tetragonal Al3Zr (zirconium trialuminide) [I4/mmm], missing Al atom (V_Al), Al on 4d in the ideal crystal, tetragonal D0_23 polymorph / PBEsol + defect scattering theory (remark: not checked against measurements) / Tr(Δρ_0)/(3c) (c → 0): 15.8 μΩ cm per at.%
tetragonal MoSi2 (moly disilicide) [I4/mmm], Ge dopant on a Si site (Ge_Si) / PBEsol + defect scattering theory (remark: not checked against measurements; only the initial slope, as a whole at.% may add far less) / Tr(Δρ_0)/(3c) (c → 0): 0.163 μΩ cm per at.%
tetragonal WSi2 (tungsten silicide) [I4/mmm], boron displaced off-center from the tungsten lattice site / LAK + defect scattering theory (remark: not checked against measurements; only the initial slope, as a whole at.% may add far less) / Tr(Δρ_0)/(3c) (c → 0): 117 μΩ cm per at.%
cubic Mo3Al [Pm-3n], N interstitial (N_i) / r²SCAN + defect scattering theory (remark: not checked against measurements) / residual resistivity per atomic percent in the dilute limit: 37.6 μΩ cm per at.%
cubic Ag (metallic silver) [Fm-3m], substitutional vanadium atom / RPBE + defect scattering theory / residual resistivity per atomic percent in the dilute limit: 7.08 μΩ cm per at.%
cubic Ir (iridium) [Fm-3m], oxygen displaced off-center from the iridium lattice site / LAK + defect scattering theory / residual resistivity per atomic percent in the dilute limit: 5.39 μΩ cm per at.%
trigonal Cu2Al3 [P-3m1], missing Al atom (V_Al), Al (1a) site / r²SCAN + defect scattering theory (remark: not checked against measurements) / Tr(Δρ_0)/(3c) (c → 0): 12.6 μΩ cm per at.% / dρ_0,a/dc (c → 0): 10.8 μΩ cm per at.% / residual resistivity increase per at.% of defects along [001], dilute limit: 16.1 μΩ cm per at.%
tetragonal CuAl2 (copper dialuminide) [I4/mcm], Mo dopant on an Al site (Mo_Al) / PBEsol + defect scattering theory (remark: not checked against measurements) / Tr(Δρ_0)/(3c) (c → 0): 18.1 μΩ cm per at.%